* clean TiN(100) surface, bis(ethylcyclopentadienyl)ruthenium adsorbed on a full inhibitor layer of phenylphosphonic acid (bound by PhPO3H2 → PC6H6O3* + ½ H2; 4.5 per nm²), 1.78 nm² surface unit cell: r²SCAN+rVV10 (remark: not checked against measurements; its electronic state is in doubt) molecular ΔE_ads (negative for binding) -0.74 eV